Calculated properties

Crystal; Symmetry; Case; Functional; Computed band gap by DD-RSH-CAM [eV]
InBrCl₂; Fddd; -; DD-RSH-CAM; 5.67
Cs₂BeI₄; P2₁/m; -; DD-RSH-CAM; 6.38
RbLiO; Cmce; -; DD-RSH-CAM; 5.53
K₂S (potassium sulphide); Pnma; atoms: as cut; DD-RSH-CAM; 4.74